DFT results

A neutral Cs-site vacancy (site 4 of 4) in Cs<sub>4</sub>Sb<sub>2</sub>O<sub>5</sub> (Cm, #8) (44-atom supercell, referenced to the pure elements) was studied in DFT (PBEsol), where its E<sub>form</sub> equals 3.34 eV.